TiNiSi2 [P4/mmm] by PET-OMat-S (machine-learned potential) -> volume 12.8 Å³ per atom